DFT results

## alpha-Al2O3 (R-3c), P on Al's site, charge +1, spin 1/2, about C3 symmetry, nucleus: Al with 6 O at 1.84 to 1.96 Å, 3.17 Å from the atom with the most spin, mean of 3 alike
HSE06 results
remark: this charge is never the stable one; the isotropic part lacks core polarization
isotropic ²⁷Al HFCC: 3.57 MHz
²⁷Al anisotropic hyperfine constant b (A∥ = a + 2b): 0.59 MHz

## AlN (aluminium nitride), $\mathrm{H_{i}}$–$\mathrm{N_{i}}$ pair, charge +1, spin 1/2, about C1 symmetry, nucleus: Al with 4 N at 1.83 to 1.90 Å, 2.66 Å from the atom with the most spin
r2SCAN on HSE06 geometries results
remark: the isotropic part lacks core polarization
isotropic ²⁷Al HFCC: 41.3 MHz
²⁷Al anisotropic hyperfine constant b (A∥ = a + 2b): 5.57 MHz